Calculated properties

1. amorphous In-Ga-Zn-O (In:Ga:Zn = 2:1:2), O atom (bonded to 3 In and 1 Zn; 2.82 Å from the defect) at an O vacancy holding two H (charge +2; as one H on metal and a hydroxyl; the missing O was bonded to 3 In and 1 Zn; nearest metals Zn at 1.9 Å, In at 2.1 Å, In at 2.2 Å, Ga at 3.7 Å and In at 3.8 Å): HSE06 on r2SCAN geometries (remark: such values missed their lab check; a learned potential made the glass) ¹⁷O C_Q -3.53 MHz
2. amorphous SiO₂ sandwiched between W(110) electrodes with 1.8 additional O atoms/nm², O atom (bonded to 1 Si at 1.60 Å and 1 Al at 1.72 Å with an angle of 123°; bonded to the added Al; 4.2 Å into the amorphous SiO2 from the electrode's outer plane) at Al on Si's site (3.0 Å into the amorphous SiO2 from the electrode's outer plane) in a stack: LAK ΔSCF on r2SCAN geometries (remark: atoms' shifts narrowly missed their lab check; one small model of the interface; the stack has a lower, rebuilt form; includes a wider rearrangement of the stack) O 1s core-level shift (CLS) referenced to the same atom in the defect-free cell -1.45 eV
3. reaction Ru(tmm)(CO)3* → Ru(CH2C(CH)CH2)(CO)3* + H* on Ru(10-15) precovered with 11.8 H per nm², 1.69 nm² cell, tmm: trimethylenemethane: harmonic transition-state theory on rev-vdW-DF2 (remark: this method missed its lab check on clean surfaces' barriers; may be too fast, as any rise to the separated fragments isn't counted) log10 of the reactive uptake coefficient at 300 °C, excluding site blocking by the layer 0.0
4. bilayer GaSe-structure Ga₂SeTe in AbbA CbbC stacking with Se faces meeting at the interface (Te-Ga-Ga-Se below, Se-Ga-Ga-Te above), site letters run upward through the stack, cations lowercase and anions uppercase: rev-vdW-DF2 (remark: not checked against measurements) interlayer shear phonon frequency with the layers treated as rigid 15.6 cm-1, layer-breathing mode (LBM) frequency for rigid layers 22.3 cm-1
5. clean TiN(100) surface, etch step CF4(g) → CF3 (on 2 Ti) + F (on 1 Ti) (CF4 breaking its C-F bond), A = 1.16 nm² per surface cell: r2SCAN+rVV10 zero-point correction to the activation barrier from the adsorbed state -0.08 eV, ZPVE correction to the saddle-point energy relative to isolated reactants -0.07 eV, ΔZPE_ads (before reaction) 0.02 eV, ZPE correction to the reaction energy (separated reactants → product) -0.08 eV
6. zb-GaN:Nd with Nd on 25% of cation sites, zero external stress, random alloy modelled by one Ga₃₆Nd₁₂N₄₈ SQS: PBEsol (remark: not checked against measurements) E − E_wz 69.1 meV per formula unit
7. bare anatase TiO₂(101) slab, ordered monolayer of C6H6O (R-OH → RO* + H*, R = phenyl, H* on a surface anion): optB88-vdW on rev-vdW-DF2 geometries (remark: not checked against measurements; a small difference, which magnifies errors) ΔE_rxn per additional molecule for a coverage change from 2.58 to 3.45 nm⁻² (exothermic if negative) -1.6 eV, ΔE_rxn per additional molecule for a coverage change from 3.45 to 5.17 nm⁻² (exothermic if negative) -0.8 eV
8. InAs (F4̄3m), [100] tensile test at a constant confining pressure of 4 GPa, other stresses relaxed, stress and strain measured from the hydrostatically compressed state: HSE06 on r2SCAN geometries (remark: past the first instability in r2SCAN; on a coarse k-mesh that may miss the band edges) bandgap at the r2SCAN peak stress 0.00 eV
9. MgO (Fm3̄m), Li_Mg-N_O complex, charge 0, spin 1, about C2v symmetry, nucleus: Mg with 5 O at 2.03 to 2.12 Å and 1 N at 2.19 Å, 2.19 Å from the atom with the most spin, mean of 4 alike: HSE06 (remark: the isotropic part lacks core polarization) ²⁵Mg HFC principal component A_ii (smallest in magnitude) 0.60 MHz, intermediate-magnitude principal value of the ²⁵Mg hyperfine tensor 2.18 MHz, ²⁵Mg principal hyperfine coupling constant of largest magnitude 2.18 MHz
10. the reaction Pt(CH3)3(Cp)* → Pt(CH3)2(Cp)* + CH3* on Si-terminated PtSi(011) (axes b < a < c) precovered with 17.7 Pt per nm², 1.58 nm² cell: optB88-vdW//rev-vdW-DF2 (remark: the same calculation in rev-vdW-DF2 missed its lab check on clean surfaces' barriers; the barrier may be far too high, as the path may not begin at the reactant's lowest pose) saddle-point energy with respect to the gaseous reactant -1.05 eV
11. gaseous AsH2(NEtMe), name: (ethylmethylamino)arsine: binary-encounter-Bethe (BEB) theory on G0W0 levels//ωB97X-D3(BJ) (remark: not checked against measurements) k_iz (Maxwellian, T_e = 2 eV) 5.3e-16 m³/s, k_iz (Maxwellian, T_e = 3 eV) 3.9e-15 m³/s, k_iz (Maxwellian, T_e = 5 eV) 2.4e-14 m³/s, k_iz (Maxwellian, T_e = 10 eV) 1.2e-13 m³/s
12. Ti at the Ir(111)/N-terminated wurtzite AlN(0001̄) coincidence interface, interfacial solute density of one atom per 0.77 nm², 4:3 surface cells in coincidence at 30°, AlN side strained by 1% and 1%: r²SCAN (remark: not checked against measurements; an idealized interface, with no sites tried inside the AlN; the fracture surfaces are metastable) free-surface segregation energy in iridium, solute on the Ir fracture surface, referenced to a bulk substitutional site (negative if bound) -1.91 eV